Within DFT-HSE06, the (010) surface of YbH2O2Cl [P21/m] (7.0 Å film) (remark: doubtful; 4f levels left out) is found to have a calculated VBM–CBM gap of 5.99 eV. Within DFT-r2SCAN, an O substitutional on N in tetragonal YZr4N4 [#87] (substitution level 1/16) is found to have a substitution energy E_sub of -1.52 eV.